SrLiAgAlSe4 [C2]
functional: SevenNet-0 (machine-learned potential)
cell volume per atom: 25.5 Å³/atom

MgCd2STe2 [P3m1]
functional: hybrid DFT (HSE06)
cell volume per atom: 31.3 Å³/atom

MoNiGe [Pnma]
functional: DFT-PBEsol
cell volume per atom: 13.2 Å³/atom

Sc2Co3Al [P63/mmc]
functional: DFT-PBEsol
cell volume per atom: 13.7 Å³/atom

Hg2Zn3Se2Te3 [R3m]
functional: DFT (r2SCAN)
cell volume per atom: 28.9 Å³/atom

Cd2Hg3STe4 [Cm]
functional: PET-OMat-S (machine-learned potential)
cell volume per atom: 34.6 Å³/atom

BaTiH4 [R-3m]
functional: DFT-PBEsol
cell volume per atom: 11.2 Å³/atom

NiAu2Sn4 [C2/m]
functional: DFT-PBEsol
cell volume per atom: 21.6 Å³/atom